[r²SCAN+rVV10] vacuum-separated ZrO2 (001) slab containing 6 cation planes and constructed from the non-centrosymmetric orthorhombic structure (space group Pca2_1), polar axis c, 1×2 cell, with 2 × (OH⁻ added on the positive face and H⁺ added on the negative face), doped with 1 N for O and 1 F for O per 53 Å² cell, dopants in the middle layers (remark: not checked against measurements): mean F–cation coordination number = 3, average bond length d_avg at the F site = 2.300 Å, average Bader charge of F = -0.82 e, mean N–cation coordination number = 4, average bond length d_avg at the N site = 2.140 Å, average Bader charge of N = -1.67 e